DFT results

Task: estimate the r2SCAN+U result for Co11O16 [C2/m, monoclinic].
Answer: cell volume per atom 10 Å3/atom

Task: estimate the PBE result for Fe6Ge2P [P-62m, hexagonal].
Answer: E_form -0.2 eV per atom

Task: estimate the HSE06 result for Hg2HfF8 [Cc].
Answer: total magnetic moment per atom 0.0 Bohr magnetons per atom

Task: estimate the the learned potential PET-OMATPES, at its own relaxed structure and not DFT's result for YFe4N4 [I4/m, tetragonal].
Answer: MLIP-relaxed volume 10.61 Å3/atom, MLIP formation energy (MLIP-relaxed structures) -0.394 eV per atom and formation energy with respect to competing phases, with relaxations and energies from the same ML interatomic potential 88 meV per atom

Task: estimate the r2SCAN+U result for CuNi2O3 [Immm].
Answer: E_form -1.0 eV per atom

Task: estimate the a study of an altermagnet's splitting in HSE06 (with r2SCAN+rVV10's k-mesh correction) result for AgHgMnI5 [P21].
Answer: average altermagnetic splitting ⟨ΔE⟩ from HSE06 0.018 eV

Experiment gives ZnFe2O4 (Fd-3m) a density of 5.21 g/cm³ (franklinite).
Q: What does r²SCAN give for spinel ZnFe2O4 [Fd-3m]?
A: The crystallographic density Dx is 5.36 g/cm³, the ΔE vs. competing phases is 30 meV per atom and the cohesive energy (E_coh) is 4.81 eV per atom.

In the lab, UN2 (cubic, Fm-3m) shows a density of 11.73 g/cm³ (theoretical density).
Task: estimate the r²SCAN result for UN2 [Pnma, orthorhombic].
Answer: crystallographic density Dx 12.52 g/cm³, ΔE vs. competing phases 237 meV per atom and cohesive energy (E_coh) 6.34 eV per atom

Task: estimate the r2SCAN+D4 result for (C3N3Cl3)(Cl2)3 [R3, rhombohedral].
Answer: E_form -0.1 eV per atom

Q: What does r²SCAN give for DyGa3Ge3 [R3, rhombohedral] (remark: 4f moments left out)?
A: The total magnetic moment per atom is 0.0 Bohr magnetons per atom.

In experiments on IrSbTe (pyrite type, P213), the density is 11.2 g/cm³ (298 K, ordered, X-ray density).
Q: What does PBE give for IrSbTe [Pca21, orthorhombic]?
A: The crystallographic density Dx is 10.75 g/cm³, the ΔE vs. competing phases is -77 meV per atom and the cohesive energy (E_coh) is 4.54 eV per atom.

Task: estimate the HSE06 result for ZrI2Cl [Pmm2, orthorhombic].
Answer: computed energy gap 0.5 eV

Task: estimate the r²SCAN result for Mn5AuSn2 [P4/mmm, tetragonal].
Answer: total magnetic moment per atom 0.0 Bohr magnetons per atom

Task: estimate the r²SCAN result for CaLaH5 [P4/mmm, tetragonal].
Answer: cell volume per atom 12 Å3/atom

Task: estimate the r²SCAN result for CaLu3N3 [Pm-3m, cubic] (spin-restricted).
Answer: crystallographic density Dx 9.18 g/cm³, cohesive energy (E_coh) 5.59 eV per atom and total density of states (TDOS) at EF 0.033 per eV per atom

Task: estimate the r2SCAN+U+rVV10 result for Tl2NiCoCl6 [P21/m, monoclinic].
Answer: cell volume per atom 23 Å3/atom

Task: estimate the r²SCAN result for TlBI4 [I41/amd, tetragonal].
Answer: cell volume per atom 42 Å3/atom

Task: estimate the r²SCAN result for Zr2Pd3CuIn2 [R3m, rhombohedral].
Answer: crystallographic density Dx 9.44 g/cm³, cohesive energy (E_coh) 4.68 eV per atom and total density of states (TDOS) at EF 0.59 per eV per atom

Q: What does r²SCAN give for CsIn5Te8 [I-4, tetragonal]?
A: The E_form is -0.5 eV per atom.

Q: What does r2SCAN+U fit to orders, Monte Carlo give for K2Mn3F12 [R-3m, rhombohedral] (transition: Curie)?
A: The Curie temperature from energy mapping is 145 K.

Q: What does HSE06 give for InPaF8 [P-4, tetragonal]?
A: The computed energy gap is 6.3 eV.

Q: What does PBE give for Cs2AuSb [Fm-3m, cubic]?
A: The largest atomic magnetic moment is 1.30 μ_B, the magnetic polarization J is 0.12 T, the absolute DOS spin polarization at EF is 100 % and the magnetic energy difference ΔE = E_other − EFM (lowest-energy other order) is 12 meV per magnetic atom.

Task: estimate the r2SCAN+U result for Fe2W2O9 [I4/m, tetragonal].
Answer: E_form -1.9 eV per atom

Q: What does PBE give for Ta4Fe5Si3 [Amm2, orthorhombic] (spin-restricted)?
A: The shear modulus is 110 GPa and the tensile modulus is 287 GPa.